DFT (r2SCAN) gives Fr2(NH3)H2 (space group Cm) a distance to the next valence band of 0.31 eV.